Within HSE06, an In atom (bonded to 4 O at 2.02 to 2.06 Å; 3.6 Å from the defect's centre; 2.7 Å into the amorphous In2O3 from the interface) at an O vacancy with added 2 H (charge +4; 0.3 Å into the amorphous In2O3 from the interface) in a stack of amorphous HfO2 on amorphous In2O3 (remark: one small model of the interface; includes a wider rearrangement of the stack; atoms move off their sites; the passivant doesn't stay bonded at the defect) is found to have an intrinsic-atomic-orbital (IAO) charge of In (ground state) of 1.28 e. An In atom (bonded to 5 O at 2.02 to 2.25 Å; 2.6 Å from the defect's centre; 1.0 Å into the amorphous InGaZnO4 from the interface) at an O vacancy with added H (charge +2; spin moment 1 μB; 1.4 Å into the amorphous InGaZnO4 from the interface) in a stack of a-SiO2 on a-InGaZnO4 was studied in HSE06 (remark: one small model of the interface; includes a wider rearrangement of the stack; atoms move off their sites; the passivant doesn't stay bonded at the defect), where its intrinsic-atomic-orbital (IAO) charge of In (ground state) equals 1.27 e. Within HSE06, an In atom (bonded to 5 O at 2.04 to 2.23 Å; 6.5 Å into the amorphous InGaZnO4 from the interface) in a stack of amorphous Al2O3 on amorphous InGaZnO4 (remark: one small model of the interface) is found to have an intrinsic-atomic-orbital (IAO) charge of In (ground state) of 1.18 e.